{"formula": "Ba3SrN2Br2", "sg": "Pm", "xc": "PET-OMAD-S (machine-learned potential)", "arithmetic mean of the Voigt and Reuss shear moduli [GPa]": 20.38, "Hill Young's modulus EH [GPa]": 52.24, "highest phonon frequency at q = 0 for the cell used in the calculation [cm^-1]": 353.5, "alloy formation enthalpy from the R3̄m parent compounds Sr₂NBr and Ba₂NBr [meV per atom]": 10.56, "Voigt-Reuss-Hill Poisson ratio ν_VRH": 0.281, "isotropic aggregate VP [km/s]": 3.580}